First-principles data

compound	symmetry	system	theory	remark	γ_surf [J/m2]
Bi2O2Se	C2/c	(001) surface, 5.7 Å film	r2SCAN meta-GGA	-	0.39
(010) Mn3NaO6 surface	#12	16.9 Å thick film	r2SCAN meta-GGA	-	0.96
(110) AsRuSb surface	#14	12.4 Å thick film	HISS+SOC	doubtful: it includes the strain energy of another functional's geometry	1.73
(11-20) CaPt4Sn2Y surface	#187	11.3 Å thick film	r2SCAN meta-GGA	-	1.17
(0001) Al2Pd3Zn2 surface	#166	6.8 Å thick film	GGA-PBEsol	-	1.30
(101) Ga3Ir2Pd surface	#123	5.6 Å thick film	HSE06 hybrid DFT	doubtful: it includes the strain energy of another functional's geometry	1.85
(11-20) Al2NiPd3Zr2 surface	#156	6.3 Å thick film	HISS	doubtful: it includes the strain energy of another functional's geometry	1.99
(001) Au2CuNiSn2 surface	#71	12.7 Å thick film	r2SCAN meta-GGA	-	0.79
(010) Au2SbSn2 surface	#36	12.6 Å thick film	HSE06 hybrid DFT	doubtful: it includes the strain energy of another functional's geometry	0.47
Ba4SbBr5	C2/m	(010) surface, 4.9 Å film	HSE06 hybrid DFT	-	0.24
(11-20) Co3Fe surface	#166	6.2 Å thick film	SevenNet-0 (machine-learned potential)	-	2.32
(010) NO3Sc3 surface	#11	4.7 Å thick film	r2SCAN meta-GGA	-	1.94
(10-10) BiCY3 surface	#194	5.8 Å thick film	HSE06 hybrid DFT	doubtful: it includes the strain energy of another functional's geometry	0.52
(100) tritin tetroxide surface	#55	14.6 Å thick film	vdW-DF-C09	doubtful: it includes the strain energy of another functional's geometry	0.48
In3Ga2As3Sb2	Imm2	(100) surface, 6.5 Å film	r2SCAN+D3(BJ)+SOC	doubtful: it includes the strain energy of another functional's geometry	0.66
(110) As2InK2Li surface	#64	9.9 Å thick film	optPBE-vdW	doubtful: it includes the strain energy of another functional's geometry	0.54
γ-ZrH	P42/mmc	(101) surface, 10.8 Å film	WC	doubtful: it includes the strain energy of another functional's geometry	1.69
(10-10) BiCu3Sn2 surface	#194	3.6 Å thick film	r2SCAN+SOC	doubtful: it includes the strain energy of another functional's geometry	0.51
(110) AuCa2Mg surface	#123	7.6 Å thick film	HSE06 hybrid DFT	doubtful: it includes the strain energy of another functional's geometry	0.60
(101) B11 AgTi surface	#129	5.4 Å thick film	EAM (force field)	-	1.30
(11-20) Ni2RuSi4W2 surface	#156	3.9 Å thick film	HSE06 hybrid DFT	doubtful: it includes the strain energy of another functional's geometry	1.93
(110) PtTa5 surface	#12	6.3 Å thick film	BEEF-vdW	doubtful: it includes the strain energy of another functional's geometry	2.81
(001) CrB-type strontium monogermanide surface	-	10.3 Å thick film	PET-OMAD-S (machine-learned potential)	-	0.65
(100) Ca4Mg surface	#87	9.6 Å thick film	HSE06 hybrid DFT	doubtful: it includes the strain energy of another functional's geometry	0.57